{"formula": "the reaction MoO(C2H5)F3* + H* → MoOF3* + C2H6* on Mo(110)", "xc": "rev-vdW-DF2", "r(Mo···C) of the scissile bond in the transition structure [Å]": 2.30, "length of the forming C-H bond in the transition state [Å]": 1.54, "absolute value of the transition-state imaginary frequency, frozen slab [cm^-1]": 793, "total net Bader charge of the adsorbed species in the TS geometry [e]": -1.72, "ZPE correction to the forward barrier [eV]": 0.01}